DFT results

wurtzite AlN (P63mc), Y on Al's site next to a vacancy of N, charge +2, spin 1/2, about Cs symmetry, nucleus: Al with 4 N at 1.88 to 1.94 Å, 2.95 Å from the atom with the most spin, mean of 2 alike
functional: HSE06 hybrid DFT
remark: rough, as it's sensitive to the k-mesh; the isotropic part lacks core polarization
isotropic ²⁷Al HFCC: 12.3 MHz
²⁷Al anisotropic hyperfine constant b (A∥ = a + 2b): 0.60 MHz

α-Al<sub>2</sub>O<sub>3</sub>, C-Ga pair (C<sub>O</sub>–Ga<sub>Al</sub>), charge -1, spin 1/2, about C1 symmetry, nucleus: Al with 5 O at 1.85 to 2.10 Å and 1 C at 1.98 Å, 1.98 Å from the atom with the most spin
functional: DD-PBE0 on HSE06 geometries
remark: the isotropic part lacks core polarization
isotropic ²⁷Al HFCC: 45.0 MHz
²⁷Al anisotropic hyperfine constant b (A∥ = a + 2b): 5.94 MHz